Compound	Symmetry	Case	Functional	Remark	Result
PdSi	Pnma	off-center N on Si's site	DFT-r2SCAN	not checked against measurements	formation energy relative to the most stable N site in the extreme Pd-rich limit, where a native defect has zero formation energy 0.34 eV; formation energy relative to the most stable N site in the extreme Si-rich limit, where a native defect has zero formation energy 3.36 eV; E_f − E_f,min for N sites at mid-range chemical potentials 1.85 eV
electron-impact dissociative attachment of FeCl2(CO)3 gas forming FeCl(CO)3 and Cl⁻	-	-	PBE0-D3(BJ)//ωB97X-D3(BJ)	not checked against measurements; a ground state's spin is unsure	thermodynamic energy threshold E_thr at 0 K -0.80 eV
w-GaN:Sc with Sc at 16.7% of cation sites	-	+3% biaxially strained (0001) film, disorder represented by a single Ga40Sc8N48 SQS, concerted polarization flip through the flat-layered hexagonal structure	DFT (LDA)	-	half the switched polarization along c 115.0 μC/cm²
gaseous BeF2	-	name: beryllium difluoride	binary-encounter-Bethe (BEB) theory on Hartree-Fock orbitals with an ωB97M-V threshold	not checked against measurements; its ionization threshold is unsure	peak value of the total electron ionisation cross-section Q_ion 3.48 Å²; E(σ_max) for electron-impact ionization 114 eV
low-density amorphous InGaZnO4 (5.53 g/cm³)	-	O atom (neighbours Ga at 1.84 Å (which has 4 O), Zn at 1.85 Å (4 O), Zn at 1.96 Å (4 O); H at 2.24 Å; 2.24 Å from the defect) at interstitial H (charge 0; as H on metal; nearest metals Zn at 1.7 Å, Zn at 1.7 Å, Ga at 3.0 Å, Zn at 3.3 Å and In at 3.4 Å)	LAK on r2SCAN geometries	a learned potential made the glass; the structure isn't a minimum in HSE06; this form is never the stable one in HSE06	atomic s spin population ρs in the PAW sphere 0.008 electrons; p-projected spin density integrated over the atomic PAW sphere 0.128 electrons
the intermediate in the aqueous oxidation of the Ge-H bond of Ge(GeH3)2F-H (a cluster model of germanium) by HO2⁻	-	3 further explicit waters, etchant at 1 mol/L, multistep oxidation; at this point: adduct	ωB97M-V/SMD//B3LYP-D4	-	Wiberg bond index of the Ge–H bond to the leaving group 0.92; central Ge atomic charge (IAO) 0.59 e; IAO partial charge of the leaving hydrogen atom -0.10 e; Ge–O Wiberg index for the newly created bond 0.45
single gas-phase pair of neutral Mg and Au atoms	-	lowest-energy state found, with respect to the isolated atoms	scalar-relativistic r2SCAN	not checked against measurements	potential energy of interaction with the atoms 0.25 Å apart 8963.9 eV; potential energy of interaction with the atoms 0.3 Å apart 5740.8 eV; potential energy of interaction with the atoms 0.35 Å apart 3866.2 eV; potential energy of interaction with the atoms 0.4 Å apart 2704.1 eV; potential energy of interaction with the atoms 0.45 Å apart 1934.6 eV; potential energy of interaction with the atoms 0.5 Å apart 1405.7 eV
the reactant complex of the gas-phase abstraction RhCl(CO)2 + SiH3 → Rh(CO)2 + SiH3Cl	-	doublet	ωB97M-V//ωB97X-D3(BJ)	not checked against measurements	enthalpy relative to the separated reactants at 298 K -178.6 kJ mol⁻¹
Pca2₁ Hf0.5Zr0.5O2 with 12.5% Sc on cation sites, compensated by vacancies on 3.12% of O sites	-	(111) layer strained biaxially by -2%, random alloy modelled by a single Hf14Zr14Sc4O62 SQS, no domain walls, long axis as 1 and polarization direction as 3, fluorite taken as the nonpolar reference	DFT (LDA)	not checked against measurements; the polar phase is strongly distorted	stiffness coefficient C11 356 GPa; stiffness coefficient C22 444 GPa; stiffness coefficient C33 460 GPa; stiffness coefficient C23 158 GPa; stiffness coefficient C13 145 GPa; stiffness coefficient C12 172 GPa
first transition state in the aqueous cleavage of the Si-N bond of Si(NH2)F2-NHSiH3 (a cluster model of silicon nitride) by water	-	3 further explicit waters, in pure water, associative path; at this point: Si-O forms	ωB97M-V/SMD//B3LYP-D4	-	Wiberg bond index of the Si–N bond to the leaving group 0.80; central Si atomic charge (IAO) 1.92 e; IAO partial charge of the leaving nitrogen atom -1.20 e; Si-O WBO (bond being formed) 0.18
(3-aminopropyl)triethoxysilane adsorbed on α-cristobalite SiO2(101) with 2.4 OSiMe3 and 2.4 OH per nm²	-	intact molecule, surface coverage 0.61 nm^-2	r2SCAN+rVV10	one of several forms of this termination	shortest H···N hydrogen-bond distance (surface O-H donor) 1.52 Å
gas-phase dissociative ionization e⁻ + TaCl5(NCMe) → TaCl4(NCMe) + Cl⁺ + 2 e⁻	-	NCMe: acetonitrile	ωB97M-V//ωB97X-D3(BJ)	not checked against measurements	thermodynamic energy threshold E_thr at 0 K 16.47 eV
gas-phase reaction SiMe2Cl2 → SiMe2Cl + Cl	-	-	a collision-limit estimate on PBE0-D3(BJ)	not checked against measurements	upper-bound log10 k(p→∞) at 200 °C, with k in s⁻¹ -34.3; upper-bound log10 k(p→∞) at 300 °C, with k in s⁻¹ -25.3; upper-bound log10 k(p→∞) at 400 °C, with k in s⁻¹ -19.0
amorphous indium gallium zinc oxide with an atomic ratio of In:Ga:Zn = 10:1:1	-	In atom (neighbours O at 2.08, 2.09, 2.14, 2.26 and 2.28 Å; nearest metal In at 3.20 Å; 2.19 Å from the defect) at an O vacancy (charge +1; the missing O was bonded to 4 In; nearest metals In at 2.2 Å, In at 2.2 Å, In at 2.3 Å, In at 2.3 Å and In at 3.4 Å)	LAK on r2SCAN geometries	not checked against measurements; a learned potential made the glass; it may ionize in a larger cell; the isotropic part lacks core polarization; this form is never the stable one in HSE06	isotropic hyperfine constant A_iso of ¹¹⁵In 354 MHz; weakest principal hyperfine coupling to the indium-115 nucleus 334 MHz; principal value of A(¹¹⁵In) with the second-largest magnitude 335 MHz; ¹¹⁵In hyperfine interaction along the principal axis of strongest coupling 394 MHz
Si(111) with one H bonded to every outermost Si atom	-	etch step (*Si)SiF3 + HF(g) + HF(g) → *SiH + HF(g) + SiF4(g) (HF breaking the last Si-Si back bond, with a second HF as the proton's relay; once the site has reacted with 2 HF), 1.15 nm² surface cell	ωB97M-V//r2SCAN+rVV10	r2SCAN+rVV10 missed its lab check on barriers	intrinsic activation energy (relative to the adsorbed reactant) 1.88 eV; ETS − E_separated reactants 1.27 eV; reverse activation barrier relative to an intermediate 3.49 eV
single-atom Cl adsorbate on the Co(0001) facet	-	-	rev-vdW-DF2	this method missed its lab check	E_ads (negative if bound) -3.79 eV; formation energy (reference species: HCl(g), H2(g)) -1.51 eV
As in place of one Cu atom 3.6 Å below the Cu(100) surface	-	-	r2SCAN+rVV10 on rescaled rev-vdW-DF2 geometries	the same calculation in rev-vdW-DF2 missed its lab check on pure metals	substitution energy E_sub with AsH3 gas minus 3/2 H2 as the As reservoir and solid Cu as the Cu reservoir -0.37 eV; segregation energy relative to the equivalent site 5.4 Å below the surface (negative if this site is favored) 0.06 eV
interstitial H in amorphous In-Ga-Zn-O with an In:Ga:Zn atomic ratio of 5:1:6	-	realization no. 6 of the 162-atom cell, electron chemical potential at the CBM, atomic reference ½H2	DD-PBE0	a learned potential made the glass; not checked against measurements	site-minimum formation energy, charge +1 -0.61 eV; minimum formation energy across sites in the -1 charge state, excluding non-hydride configurations at -1 0.52 eV
an O vacancy in a stack of amorphous ZrO2 between Pt(111) electrodes	-	9.6 Å from the electrode's outer plane at interface 1, in the amorphous ZrO2, at a site bonded to 4 Zr, 9.9×10¹³ per cm²	DFT-HSE06	one site in one model; includes a wider rearrangement of the stack; a lone defect's would differ; run without spin; not checked against measurements	E_f at the electrode's EF (O2 molecule reference) 1.95 eV; ΔE(O at this site → O interstitial inside the metal electrode), negative if downhill 2.84 eV; energy to move O from this site to the nearer interface (negative if favorable) 0.56 eV
gaseous TaOI2⁺	-	singlet, cation of: diiodooxotantalum	ωB97X-D3(BJ)	-	harmonic wave number ν̃ of vibration 1 of 6 in order of increasing energy 59 cm⁻¹; harmonic wave number ν̃ of vibration 2 of 6 in order of increasing energy 153 cm⁻¹; harmonic wave number ν̃ of vibration 3 of 6 in order of increasing energy 204 cm⁻¹; harmonic wave number ν̃ of vibration 4 of 6 in order of increasing energy 249 cm⁻¹; harmonic wave number ν̃ of vibration 5 of 6 in order of increasing energy 287 cm⁻¹; harmonic wave number ν̃ of vibration 6 of 6 in order of increasing energy 1088 cm⁻¹
Si–Br bond scission via acid hydrolysis with H3O⁺(aq) in the post-halogen-etch silicon model cluster Si(SiH3)3–Br	-	with 3 extra explicit water molecules and 1 M etchant, via an associative route	PBE0-D3(BJ)/SMD//B3LYP-D4	this method missed its lab check; a structure keeps a stray imaginary mode; probably too high, as the hydronium must stay beside the bond	relative Gibbs energy of the pre-reactive complex (25 °C, separated reactants as zero) 32.1 kJ mol⁻¹
thermal atomic layer deposition of ruthenium on Ru(0001) using sequential pulses of bis(ethylcyclopentadienyl)ruthenium, O2 and NH3	-	doses: 10 Pa for 2 s then 100 Pa for 10 s then 100 Pa for 10 s, with 5 s purges	a mean-field microkinetic model on r2SCAN+rVV10//rev-vdW-DF2 (worse than guessing on published processes)	this model missed its lab check; the model has no sink for the precursor's carbon, so any that stays limits growth; self-limited growth	net number of Ru atoms deposited per unit area per cycle at 400 °C 1.4 atoms/nm²
amorphous indium gallium zinc oxide with an atomic ratio of In:Ga:Zn = 4:2:3	-	Zn atom (bonded to 4 O; 3.22 Å from the defect) at interstitial H (charge -1; as H on metal; nearest metals Ga at 1.8 Å, In at 1.8 Å, Zn at 2.5 Å, In at 2.8 Å and Ga at 2.8 Å)	DFT-r2SCAN	such values missed their lab check; a learned potential made the glass; usually not the lowest form at this charge	zinc-67 quadrupolar coupling C_Q -5.4 MHz; quadrupole asymmetry parameter η 0.05
gaseous Rh(O)H⁺	-	quartet, cation of: hydridooxorhodium	ωB97X-D3(BJ)	-	harmonic wave number ν̃ of vibration 1 of 3 in order of increasing energy 754 cm⁻¹; harmonic wave number ν̃ of vibration 2 of 3 in order of increasing energy 845 cm⁻¹; harmonic wave number ν̃ of vibration 3 of 3 in order of increasing energy 2238 cm⁻¹